{"compound": "single Rh atom on unsupported graphene with a six-carbon pore, one hexagon in size, whose 6 pore-edge atoms are substituted by N", "system": "at its adsorption site", "method": "r²SCAN+rVV10", "QB(Rh) [e]": 0.68, "local magnetic moment on the Rh atom from Hirshfeld partitioning [Bohr magnetons]": 0.00, "N↑ − N↓ [Bohr magnetons]": 0, "minimum Rh–N separation [Å]": 1.99}
{"compound": "amorphous In-Ga oxide (In:Ga = 1:1)", "system": "O atom (of a hydroxyl; neighbours Ga at 1.90 Å (which has 4 O), In at 2.28 Å (6 O), In at 2.56 Å (7 O); H at 0.979 Å; 0.98 Å from the defect) at interstitial H (charge +1; as a hydroxyl; nearest metals Ga at 2.4 Å, In at 2.7 Å, Ga at 3.0 Å, Ga at 3.0 Å and In at 3.1 Å), 1 eV broadening, energy scale calibrated to ZnO's measured peak", "method": "r²SCAN with a full core hole", "remark": "such values missed their lab check; a learned potential made the glass", "oxygen K-edge XAS onset (0.25 Mb cross-section threshold) [eV]": 533.62, "centre of gravity of the oxygen K-edge X-ray absorption spectrum over 528–548 eV [eV]": 539.39, "X-ray absorption peak energy Ep (O K edge, 1st of 3 peaks) [eV]": 536.6, "O K-edge photoabsorption peak location (no. 2 of 3) [eV]": 538.4, "hν at O K-edge XAS peak 3 of 3 [eV]": 542.0}
{"compound": "pristine (0001) facet of α-phase Al2O3", "system": "C atom (bonded to 2 O and C) of intact adsorbed acetic acid, θ = 0.73 nm⁻²", "method": "r²SCAN+rVV10", "remark": "at best metastable, as a reacted form is lower", "minimum bond distance r_min(C–O) [Å]": 1.24, "longest C-O bond distance [Å]": 1.32, "C–C bond length [Å]": 1.47, "height z (z = 0 at the top heavy atom of the adsorbate-free surface) [Å]": 3.0}
{"compound": "reaction RhO(MeCp)* → RhO* + (MeCp)* on Rh(111)", "method": "optB88-vdW//rev-vdW-DF2", "remark": "this method puts whole depositions too far uphill", "energy change of the surface reaction, each species adsorbed on its own [eV]": 0.25}
{"compound": "amorphous HfO2 with 6.7×10¹⁴ OH/cm²", "system": "reaction Hf(NMe2)4 → HfC8H24N4(H)* (in which the surface's O-H bond parts, with what it took from the surface in brackets; Hf(NMe2)4 = tetrakis(dimethylamido)hafnium) at a full inhibitor layer of ethanol (bound by EtOH + OH* → C2H5O* + H2O; 5.9 per nm²), cell footprint 1.19 nm², gas pressure set to 10 Pa", "method": "transition-state theory on r²SCAN+rVV10", "remark": "not checked against measurements; one patch of a glass that a learned potential made; with estimated vibrations", "log₁₀ of the Arrhenius prefactor for the surface reaction starting from the adsorbed state, in s⁻¹, at 250 °C": 9.9, "log10 k_fwd (k_fwd in s⁻¹, adsorbed reactant) at 250 °C": -11.6}
{"compound": "gas-phase reaction InH2(hmds) → InH + SiMe3(NHSiMe3)", "system": "hmds: bis(trimethylsilyl)amido", "method": "PBE0-D3(BJ)", "transition-state imaginary wavenumber (magnitude) [cm^-1]": 1293, "TS In-H bond distance (cleaving bond) [Å]": 1.744, "TS In-N bond distance (cleaving bond) [Å]": 2.319, "r‡(N···H), forming [Å]": 1.647}
{"compound": "β-trisilicon tetranitride", "system": "Ga at the Si position (Ga_{Si}), charge 0, spin 1/2, about Cs symmetry, nucleus: Ga with 4 N at 1.85 to 1.95 Å, part of the defect, 1.95 Å from the atom with the most spin", "method": "r²SCAN on HSE06 geometries", "⁶⁹Ga quadrupole coupling constant [MHz]": 23.1, "atomic spin population (Voronoi partitioning) [electrons]": -0.005}
{"compound": "gas-phase dissociative electron attachment e⁻ + Ta(vinyl)F4 → TaF4 + C2H3⁻", "method": "r²SCAN-D4//ωB97X-D3(BJ)", "remark": "not checked against measurements", "Eth (thermochemical, 0 K) [eV]": 2.81}